Relaxed structures from a DFT study of Co on Al's site in InAlP2 (P-4m2)

They can include metastable forms and reference structures, such as a clean host or a free molecule. Learned potentials proposed many of the starting structures, and made any amorphous part.

A periodic cell (Al11CoIn12P24, charge +2, net moment 2 μB), relaxed in DD-RSH-CAM:
48
Lattice="-4.0164 -8.0328 -5.6938 4.0164 -8.0328 5.6938 -8.0328 4.0164 5.6938" pbc="T T T"
Al -2.008 -10.085 -2.842
Al -6.067 -6.027 -2.83
P -2.052 -8.102 -1.552
P -6.015 -4.019 -1.56
P -2.05 -3.937 -1.556
P -2.014 -12.077 -1.532
P -6.031 -8.035 -1.541
In -4.027 -12.044 0.015
In -4.029 -8.047 0.015
In -8.011 -3.992 -0.025
In -4.027 -4.003 0.009
In -0.031 -4.007 -0.043
P -4.023 -6.026 1.541
P 0.003 -6.017 1.545
P -0.035 -14.063 1.614
P -4.03 -10.047 1.573
P -0.019 -10.042 1.552
P -8.028 -6.022 1.572
P -7.968 -2.002 1.593
P -3.97 -2 1.558
P 0 -2 1.575
Al 1.993 -10.001 2.838
Al -6.005 -6.027 2.841
Al -2.019 -6.02 2.818
Al 2.002 -6.024 2.838
Al -5.958 -1.996 2.826
Al -6.015 -10.046 2.871
Al -2.025 -10.042 2.851
Co -10.016 -2.003 2.86
Al -2.003 -2.009 2.866
P -1.988 -8.022 4.113
P -6.03 -4.011 4.119
P -1.998 -4.029 4.13
P -6.046 0.003 4.138
P -6.024 -12.058 4.158
P -6.019 -8.032 4.151
P 1.998 -8.011 4.15
In -8.023 -8.037 5.685
In -3.984 -8.049 5.655
In -0.009 -8.032 5.697
In -8.035 -4.003 5.651
In -4.013 -4.015 5.653
In -4.032 -0.002 5.663
P -0.016 -6.023 7.239
P -4.017 -6.027 7.258
P -4.008 -2.01 7.271
Al -1.999 -6.025 8.546
In -4.017 -4.017 11.373

A periodic cell (Al11CoIn12P24, charge +1, net moment 3 μB), relaxed in DD-RSH-CAM:
48
Lattice="-4.0164 -8.0328 -5.6938 4.0164 -8.0328 5.6938 -8.0328 4.0164 5.6938" pbc="T T T"
Al -6.084 -6.031 -2.855
P -2.036 -12.061 -1.558
P -2.008 -8.074 -1.555
P -6.03 -8.033 -1.556
P -6.022 -4.025 -1.563
P -2.02 -3.969 -1.553
In -8.027 -8.034 0.007
In -4.023 -8.032 -0.013
In -8.018 -4.026 0.019
In -4.026 -4.014 0.002
P -4.02 -6.029 1.538
P -3.987 -2.002 1.547
P -0.058 -14.051 1.585
P -4.019 -10.038 1.551
P -0.009 -10.05 1.572
P -8.017 -6.033 1.564
P -0.004 -6.026 1.562
P -7.962 -2.01 1.565
P 0.007 -1.996 1.574
Al -10.021 -6.047 2.838
Al -2.027 -6.024 2.847
Co -10.032 -1.999 2.816
Al -6.018 -10.043 2.856
Al -2.029 -10.043 2.858
Al -6.013 -6.027 2.852
Al -5.974 -2.004 2.854
Al -2.006 -2.009 2.86
P -6.022 -8.035 4.149
P -2.01 -8.034 4.137
P 1.985 -8.013 4.135
P -6.003 -4.018 4.141
P -2.005 -4.02 4.133
P -6.016 0.001 4.148
P -6.013 -12.045 4.156
In -8.049 -8.037 5.657
In -4.019 -8.013 5.707
In -0.012 -8.03 5.696
In -8.023 -4.019 5.655
In -4.002 -4.014 5.701
In -0.016 -4.014 5.701
In -8.04 0.01 5.661
P -0.041 -6.023 7.239
P -4.019 -6.016 7.263
P -4.003 -2.006 7.254
Al -6.021 -6.001 8.538
Al -6.011 -2.007 8.519
Al -2.019 -6.024 8.558
In -4.026 -4.012 11.353

A periodic cell (Al11CoIn12P24, charge +1, net moment 5 μB), relaxed in DD-RSH-CAM:
48
Lattice="-4.0164 -8.0328 -5.6938 4.0164 -8.0328 5.6938 -8.0328 4.0164 5.6938" pbc="T T T"
Al -6.062 -6.029 -2.868
Al -2.004 -10.044 -2.81
Co -2.004 -6.022 -2.831
P -2.029 -12.066 -1.564
P -6.01 -4.027 -1.562
P -2.018 -8.085 -1.531
P -6.018 -8.022 -1.545
P -2.02 -3.961 -1.533
In -4.004 -8.044 0.006
In -8.011 -3.992 -0.036
In -4.007 -3.998 0.006
P -4.01 -6.022 1.547
P -0.049 -14.055 1.579
P 0 -10.063 1.575
P -4.024 -10.05 1.563
P -8.027 -6.013 1.579
P -0.003 -6.021 1.552
P -7.977 -2.007 1.574
P -3.99 -1.995 1.567
P 0.01 -1.984 1.588
Al -2.022 -10.052 2.845
Al -6.015 -10.047 2.849
Al -5.997 -6.023 2.842
Al -2.015 -6.019 2.836
Al 1.998 -6.026 2.841
Al -5.985 -2.002 2.833
Al 2 -10.036 2.88
Al -2.007 -1.996 2.86
P -6.027 -8.037 4.14
P -1.993 -8.032 4.121
P 1.986 -8.016 4.129
P -6.019 -4.017 4.134
P -1.998 -4.016 4.138
P -6.024 0.006 4.14
P -6.032 -12.047 4.151
In -8.054 -8.063 5.66
In -3.996 -8.056 5.653
In -0.008 -8.031 5.701
In 3.989 -8.006 5.667
In -8.046 -4.036 5.656
In -4.013 -4.021 5.661
In -0.005 -4.019 5.704
In -8.05 0.028 5.661
In -4.014 0.009 5.664
P -0.032 -6.025 7.249
P -4.027 -6.034 7.264
P -4.014 -2.006 7.259
Al -2.011 -6.024 8.545
